Calculated properties

ordered Mg0.25Cd0.25Zn0.5O [No. 8], copper-for-zinc substitution (CuZn) (site 2 of 2), 1 out of 8 / GGA-PBEsol / net spin moment of the cell 1 μB / largest spin moment on one atom 0.543 μB
ordered Hg0.5Zn0.5S [No. 156], aluminum-for-mercury substitution (AlHg) (site 2 of 3), 1 out of 9 / GGA-PBE (remark: doubtful) / net spin moment of the cell 0.486 μB / largest spin moment on one atom 0.024 μB
hexagonal La2O3 [P-3m1], neutral La vacancy, 30-atom cell / r2SCAN meta-GGA / net spin moment of the cell 2.999 μB / largest spin moment on one atom 0.358 μB
NiPS3 [C2/m], neutral S-on-Ni antisite, 30-atom cell / DFT-LDA (remark: doubtful: the moment doesn't fit the electron count, so bands are partly filled on this k-mesh) / net spin moment of the cell 1.65 μB / largest spin moment on one atom 0.919 μB
ordered AlAs0.5Sb0.5 [No. 160], neutral arsenic monovacancy (VAs), 28-atom host supercell / PBE+D3 (remark: doubtful: the moment doesn't fit the electron count, so bands are partly filled on this k-mesh) / net spin moment of the cell 0.606 μB / largest spin moment on one atom 0.140 μB
ordered Ge0.5Si2.5N4 [No. 6], neutral nitrogen monovacancy (VN) (site 5 of 8), 28-atom host supercell / GGA-PBEsol (remark: doubtful) / net spin moment of the cell 0.433 μB / largest spin moment on one atom 0.168 μB
ZnSnO3 [No. 161], indium-for-tin substitution (InSn), 1 out of 8 / GGA-PBE (remark: doubtful: the moment doesn't fit the electron count, so bands are partly filled on this k-mesh) / net spin moment of the cell 0.677 μB / largest spin moment on one atom 0.057 μB
GaAl2As3 [No. 156], magnesium-for-gallium substitution (MgGa), 1 out of 4 / PBEsol+D3(BJ) (remark: doubtful) / net spin moment of the cell 0.000 μB / largest spin moment on one atom 0.000 μB